LuSBr (Pmmn): theory against experiment

Density
- calculated, r2SCAN: 5.41 g/cm³
- calculated, PBE: 4.84 g/cm³
- calculated, optB86b-vdW: 5.75 g/cm³
- calculated, rVV10: 5.667 g/cm³
- calculated, r²SCANh: 5.34 g/cm³
- calculated, HSE06: 4.89 g/cm³
- calculated, r²SCAN+D4: 5.63 g/cm³
- calculated, rev-vdW-DF2: 5.742 g/cm³
- calculated, r²SCAN+rVV10: 5.77 g/cm³
- calculated, HSE06+D3: 5.9 g/cm³
- measured: 5.67 g/cm³ (FeOCl type, X-ray density)